When tetragonal Zr2Ni2AlSb (I-42d, no. 122) is calculated with r2SCAN, the gap slope with pressure is -1.2 meV/GPa, the computed gap slope with log volume is 0.16 eV, the computed least direct gap slope with log volume is 0.21 eV and the hydrostatic bulk modulus is 132 GPa. When orthorhombic Rb2CuBr2Cl2 (Cmce, no. 64) is calculated with r2SCAN+rVV10, the hole mass (along b) is 0.85 m_e and the hole mass (along c) is 0.86 m_e. We ran r2SCAN on orthorhombic ScTaCo2Sb2 (Pmn2_1, no. 31) and found that its elastic constant (C11) is 262 GPa, its elastic constant (C12) is 102 GPa, its elastic constant (C13) is 77.1 GPa, its elastic constant (C22) is 254 GPa, its elastic constant (C23) is 76.4 GPa and its elastic constant (C33) is 286 GPa. When tetragonal La2MgAg3Al4 (P-4m2, no. 115) is calculated with r2SCAN, the volume is 21.9 Å³ per atom. When triclinic C17H14ClNO5 (P-1, no. 2) is calculated with r2SCAN+rVV10, the field gradient Vzz (N) is -6.17 ×10²¹ V/m², the field gradient's asymmetry (N) is 0.24, the quadrupole coupling size (N) is 3.05 MHz, the highest NQR line (N) is 2.47 MHz, the field gradient Vzz (Cl) is 34.2 ×10²¹ V/m² and the field gradient's asymmetry (Cl) is 0.13. We ran r2SCAN+rVV10 on monoclinic C13H9CdNO4 (C2/c, no. 15) and found that its volume is 10.8 Å³ per atom. We ran r2SCAN+rVV10 on rhombohedral Rb8Au3Br4Cl (R-3m, no. 166) and found that its electrons per atom (filled shells, Rb 4p) is 6.0, its band centre from the valence band top (filled shells, Rb 4p) is -9.71 eV, its electrons per atom (filled shells, Au 5d) is 10, its band centre from the valence band top (filled shells, Au 5d) is -1.05 eV, its electrons per atom (filled shells, Br 4p) is 5.8 and its band centre from the valence band top (filled shells, Br 4p) is -1.41 eV. We ran r2SCAN on tetragonal Ni9SnSi2 (P4/mmm, no. 123) and found that its reflectance (450 nm) is 58 %, its reflectance (550 nm) is 68 %, its reflectance (633 nm) is 70 % and its reflectance (650 nm) is 70 %. When triclinic Bi6FeNb3O18 (P1, no. 1) is calculated with r2SCAN+U, the energy of formation is -2.07 eV per atom. When the 119Sn Mössbauer spectrum of hexagonal HfTi5Sn3 (P6_3/mcm, no. 193) is calculated with r2SCAN, the isomer shift against CaSnO3 or SnO2 (Sn) is 1.58 mm/s. When triclinic Rb3Ag2HP4O14 (P-1, no. 2) is calculated with r2SCAN, the hole mass (along a) is 1.1 m_e. We ran r2SCAN on ZrCu6Zn6 (Immm) and found that its states at the Fermi level per eV per atom of its element (Zr 4d) is 1.88, its states at the Fermi level per eV per atom of its element (Cu 3d) is 0.12 and its states at the Fermi level per eV per atom of its element (Zn 3d) is 0.010. When tetragonal GdRh2B2C (I4/mmm, no. 139) is calculated with r2SCAN, the resistivity times mean free path along worst axis is 16.5 ×10⁻¹⁶ Ω m² and the spin polarisation of current is 6 %. When HfPd5Si (P4/mmm) is calculated with HSE06, the computed band gap is 0.00 eV. When hexagonal Mn4ZnSiC2 (P-6m2, no. 187) is calculated with r2SCAN, the largest spin moment within a sphere is 2.42 μB, the mean spin splitting in the top 1 eV of filled states is 0.026 eV, the mean spin splitting in the bottom 1 eV of empty states is 0.019 eV, the largest spin polarisation of a current is 0.0 % and the best other order less best altermagnet is 9.9 meV per magnetic atom. When cubic VAu7 (Fm-3m, no. 225) is calculated with r2SCAN, the states at the Fermi level is 0.43 per eV per atom. We ran r2SCAN on monoclinic Mo2Ni8Pd (C2/m, no. 12) and found that its mean Bader charge (Mo) is 0.63 e, its mean Bader charge (Ni) is -0.11 e and its mean Bader charge (Pd) is -0.38 e. We ran r2SCAN+rVV10 on orthorhombic Cs2RuBr2F4 (Fmmm, no. 69) and found that its hole mass (along a) is 2.3 m_e and its hole mass (along c) is 3.5 m_e. When tetragonal CaGa2Al6 (P4/mmm, no. 123) is calculated with r2SCAN, the elastic constant (C11) is 126 GPa, the elastic constant (C12) is 56.0 GPa, the elastic constant (C13) is 38.0 GPa, the elastic constant (C33) is 167 GPa, the elastic constant (C44) is 36.5 GPa and the elastic constant (C66) is 35.8 GPa. When orthorhombic Dy3NSe3 (Pnma, no. 62) is calculated with r2SCAN, the nearest neighbours (Dy–N) is 2.17 Å and the nearest neighbours (Dy–Se) is 2.81 Å. We ran r2SCAN on monoclinic CaPt2Al3 (C2/m, no. 12) and found that its states at the Fermi level is 0.40 per eV per atom. When orthorhombic Ta2Nb3O12 (Pbcn, no. 60) is calculated with r2SCAN, the elastic constant (C11) is 87.5 GPa, the elastic constant (C12) is 36.5 GPa, the elastic constant (C13) is 41.0 GPa, the elastic constant (C22) is 130 GPa, the elastic constant (C23) is 77.0 GPa and the elastic constant (C33) is 128 GPa. We ran r2SCAN+U on Li4NiSeO6 (C2) and found that its energy of formation is -1.72 eV per atom. We ran r2SCAN on monoclinic K2CaCeO4 (P2/m, no. 10) and found that its nearest neighbours (Ce–O) is 2.20 Å, its nearest neighbours (Ca–O) is 2.38 Å and its nearest neighbours (K–O) is 2.71 Å. When orthorhombic SrIrPtAl5 (Imm2, no. 44) is calculated with r2SCAN, the energy of formation is -0.81 eV per atom. We ran r2SCAN+U+rVV10 shifted to the HSE06 gap on monoclinic V2O3(OH)2 (C2/m, no. 12) and found that its refractive index at 589 nm (at 17° from c) is 2.08, its refractive index at 589 nm (along b) is 2.39 and its refractive index at 589 nm (at 15° from a) is 2.63. When triclinic Ag2CrBr6 (P-1, no. 2) is calculated with r2SCAN+U+rVV10, the magnetisation is 0.097 T and the spin polarisation at Fermi level is 82 %. We ran r2SCAN+U on triclinic La3U2O10 (P1, no. 1) and found that its magnetisation is 0.055 T. When La14Co3Au6 (P3m1) is calculated with r2SCAN, the volume is 29.5 Å³ per atom. When ThAg2P2 (P-3m1) is calculated with r2SCAN, the energy above hull is 2 meV/atom, the cohesive energy is 4.46 eV/atom, the density is 8.03 g/cm³ and the formation energy with spin-orbit coupling is -0.766 eV/atom. We ran r2SCAN+rVV10 on tetragonal Zr2SiAsSe2 (P-4m2, no. 115) and found that its unscreened plasma energy of free electrons is 4.00 eV, its least unscreened plasma energy over polarisations is 1.64 eV, its lowest plasmon is 19.37 eV, its sunlight absorbed by an opaque piece is 53 %, its daylight through a 10 nm film is 30 % and its width of hyperbolic range is 0.07 eV. When Na2BaHgF8 (P2/m) is calculated with r2SCAN shifted to the HSE06 gap, the refractive index at 589 nm (at 23° from a) is 1.68, the refractive index at 589 nm (along b) is 2.25 and the refractive index at 589 nm (at 28° from c) is 2.21.